First-principles data

nitrogen interstitial in the subsurface region of Cu(111), the most weakly bound atom of an adsorbed layer of 5.9 N atoms/nm² (3 per cell), with the others left on the surface, most stable site 2.15 to 4.3 Å deep by BEEF-vdW on rescaled rev-vdW-DF2 geometries (remark: the same calculation in rev-vdW-DF2 missed its lab check on pure metals; this atom moved to a lower site on the surface, so it may no longer be the most weakly bound; a whole plane shifted sideways, so it may depend on the slab's size; reference state: metastable, as a structure with two adatoms bonded lies lower) => energy relative to N on the surface 0.47 eV
N at a subsurface interstitial site of the C54-phase TiSi2(131) surface terminated by both Si and Ti, axes a < b < c, the most weakly bound atom of an adsorbed layer of 5.4 N atoms/nm² (4 per cell), with the others left on the surface, most stable site 2.15 to 4.3 Å deep by RPBE on rescaled rev-vdW-DF2 geometries (remark: the same calculation in rev-vdW-DF2 missed its lab check on pure metals) => energy relative to N on the surface 1.85 eV
interstitial N in the subsurface region of the Si-terminated MnP-type RhSi(011) surface, axes b < a < c, the most weakly bound atom of an adsorbed layer of 10.1 N atoms/nm² (8 per cell), with the others left on the surface, most stable site 2.15 to 4.3 Å deep by RPBE on rescaled rev-vdW-DF2 geometries (remark: the same calculation in rev-vdW-DF2 missed its lab check on pure metals; a whole plane shifted sideways, so it may depend on the slab's size; metastable, as a structure with a displaced host atom lies lower; reference state: metastable, as a structure with a displaced host atom lies over 1 eV lower) => energy relative to N on the surface 1.26 eV